Computed values

When an O vacancy with added F near the interface of monoclinic HfO2(001) on amorphous SiO2 (0.2 Å into the monoclinic HfO2 from interface 1) is calculated with HISS (remark: one site in one model; the defect moves or rebonds away from this site; includes a wider rearrangement of the stack; its depth differs with its charge; not checked against measurements), the passivation reaction energy (negative if exothermic) exchanging atoms with F2 molecules (Fermi level at mid-gap of monoclinic HfO2) is -2.74 eV and the passivation reaction energy (negative if exothermic) from HF, releasing 1/2 H2 (Fermi level at mid-gap of monoclinic HfO2) is 0.30 eV.
When a vacancy of Zr in ZrSiO4 in I41/amd (net spin 1 μB at charge -3 and 0 μB at charge -4) is calculated with HISS (remark: one charge is never the lowest (negative U); the carrier changes its orbital on the way; such barriers missed their lab check, and real ones can be far lower), the classical capture barrier from the configuration-coordinate curves (electron capture at charge -3) is 1.72 eV, the Marcus capture barrier (electron capture at charge -3) is 1.72 eV and the Marcus capture barrier (hole capture at charge -4) is 0.12 eV.
When the reaction AlH3(N(CH3)3)* → AlH3* + N(CH3)3* on Al/Ni-terminated NiAl(110) precovered with 1.2 iPr-amd per nm² (1.64 nm² cell, iPr-amd: N,N'-diisopropylacetamidinate) is calculated with optB88-vdW//rev-vdW-DF2 (remark: the same calculation in rev-vdW-DF2 missed its lab check on clean surfaces' barriers; only an estimate, as no saddle converged), the activation barrier from the adsorbed reactant is 0.84 eV and the energy of the transition state relative to the gas-phase reactant is -0.84 eV.
We ran DFT (r2SCAN) on Nb at the Rh(111)/α-Al2O3(0001) coincidence interface with Al-terminated α-Al2O3 (one impurity atom per 0.75 nm², near-coincidence match of 3:1 surface cells, in-plane rotation 30°, misfit accommodated by straining Al2O3 -2.2% and -2.2%) (remark: this method missed its lab check; an idealized interface, with no sites tried inside the Al2O3; the cell's two interfaces act on each other across the thin layer; a lower structure may exist; the host has moments that may be an artifact) and found that its Rice-Wang change in the work of separation per solute atom (negative if embrittling) (solute on the Rh fracture surface) is -0.10 eV and its change in the work of separation per area (solute on the Rh fracture surface) is -0.02 J/m².
We ran r2SCAN on PBEsol geometries on randomly placed Hf atoms on Sc sites in intermetallic Al3Sc in Pm-3m, No. 221 (2.9 defects per 100 lattice sites, i.e. 12% of the Sc sublattice) and found that its density of states at the Fermi level is 0.29 states/(eV atom).
When N on O's site near the interface of amorphous SiO2 on amorphous InGaZnO4 (1.3 Å into the amorphous InGaZnO4 from interface 1) is calculated with TASK (remark: one site in one model; a metastable level in HSE06; includes a wider rearrangement of the stack; an unsure charge correction; its depth differs with its charge; the same calculation in HSE06 missed its lab check), the transition level above valence band of amorphous InGaZnO4 (+7/+6) is 1.17 eV, the transition level above valence band of amorphous InGaZnO4 (+4/+3) is 1.01 eV and the transition level above valence band of amorphous InGaZnO4 (+2/+1) is 1.13 eV.
When the aqueous conversion of [Ca(C2H3O2)(OH)(H2O)4] (distorted capped octahedral, singlet, ligand bound by 2 carboxyl O) to [Ca(C2H3O2)(OH)(H2O)5] (capped trigonal prismatic, singlet, ligand bound by 1 carboxyl O) (balanced by liquid water; ligand, in any protonation state: acetate) is calculated with PBE0-D3(BJ)/SMD//B3LYP-D4 with no outer waters (remark: not checked against measurements), the standard Gibbs energy change at 25 °C is 2.5 kJ/mol.
When O on N's site next to S on N's site in wurtzite AlN in P63mc (charge +1, spin 1/2, about C1 symmetry, nucleus: Al with 3 N at 1.88 to 1.91 Å and 1 O at 2.04 Å, 2.69 Å from the atom with the most spin) is calculated with r2SCAN on HSE06 geometries (remark: this charge is never the stable one; the isotropic part lacks core polarization), the isotropic ²⁷Al hyperfine coupling a is 115 MHz and the axial ²⁷Al hyperfine coupling b (A∥ = a + 2b) is 16.1 MHz.
When NaCl-type AlN with Fe substituting 4.17% of the cations (stress-free, Al46Fe2N48 SQS supercell, one configuration) is calculated with DFT (r2SCAN) (remark: not checked against measurements), the lattice constant a is 4.050 Å.
We ran LAK on r2SCAN geometries on an O atom (bonded to 3 Zn; to 1 In and 3 Zn without the defect; 2.26 Å from the defect) at an O vacancy (charge +2; the missing O was bonded to 1 In and 2 Zn; nearest metals Zn at 2.0 Å, In at 2.1 Å, Zn at 2.4 Å, Zn at 3.4 Å and Zn at 3.4 Å) in amorphous In-Zn oxide (In:Zn = 1:1) (remark: such values missed their lab check; a learned potential made the glass; includes a lasting rearrangement of the glass) and found that its quadrupole coupling C_Q of ¹⁷O is 2.82 MHz.
When an O atom (bonded to 2 Ga and 1 Zn; 3.10 Å from the defect) at an O vacancy holding one H (charge -1; as H on metal; the missing O was bonded to 1 In, 2 Ga and 1 Zn; nearest metals In at 1.6 Å, Ga at 2.0 Å, Ga at 2.1 Å, Zn at 2.7 Å and Ga at 3.5 Å) in a-In–Ga–Zn–O with cation ratio In:Ga:Zn = 2:3:1 is calculated with HSE06 on r2SCAN geometries (remark: such values missed their lab check; a learned potential made the glass; it may ionize in a larger cell; metals trap two of the electrons, and in HSE06 such forms are almost never as stable as charge +1), the quadrupole coupling C_Q of ¹⁷O is 5.74 MHz.
When the (As_N–F_i) defect complex in alpha-GaN (charge 0, spin 1/2, about Cs symmetry, nucleus: Ga with 3 N at 1.93 to 1.95 Å, 1 F at 2.15 Å and 1 As at 2.40 Å, 2.4 Å from the atom with the most spin) is calculated with DD-PBE0 on HSE06 geometries (remark: this charge is never the stable one), the quadrupole coupling eQVzz/h of ⁶⁹Ga is 38.4 MHz and the net spin on the atom (in its Voronoi cell) is 0.052 electrons.
We ran ωB97M-V//ωB97X-D3(BJ) on the reactant complex (RC) of the protolysis MoCl3F2(g) + HF(g) → MoCl2F3(g) + HCl(g) (total electron spin 1/2) (remark: not checked against measurements) and found that its enthalpy at 298 K relative to the separated reactants is -38.7 kJ/mol.
We ran r2SCAN+rVV10//rev-vdW-DF2 on the reaction Ru(EtCp)2* → Ru(EtCp)* + (EtCp)* on Ru(10-15) precovered with 5.9 O per nm² (cell cross-section 1.69 nm^2) (remark: the same calculation in rev-vdW-DF2 missed its lab check on clean surfaces' barriers; the layer rearranges into a higher form than its reference, and a lower one may exist; an adsorbate's ring lies on the surface, and has nearly left its metal; an adsorbed state may be short-lived; the search may have missed a lower arrangement of the layer) and found that its activation barrier from the adsorbed reactant is 0.59 eV.
When an O atom (neighbours Zn at 1.97 Å (which has 4 O), In at 2.18 Å (5 O), In at 2.20 Å (6 O), In at 2.25 Å (6 O)) in a-In–Ga–Zn–O with cation ratio In:Ga:Zn = 5:1:3 (pristine structure from quench run 5, 1 eV line broadening, absolute energy scale set by the measured peak of ZnO) is calculated with r2SCAN with half a core hole (remark: not checked against measurements; a learned potential made the glass), the peak cross-section of the O K-edge absorption (1st of 3 peaks) is 0.94 Mb, the peak cross-section of the O K-edge absorption (2nd of 3 peaks) is 1.09 Mb and the peak cross-section of the O K-edge absorption (3rd of 3 peaks) is 1.04 Mb.
When an intermediate of the gas-phase oxidative addition Mo(CO)5 + GeH4 → MoH(GeH3)(CO)5 (singlet, with both the old and the new bonds) is calculated with r2SCAN-D4//ωB97X-D3(BJ) (remark: not checked against measurements), the enthalpy at 298 K relative to the separated reactants is -73.2 kJ/mol.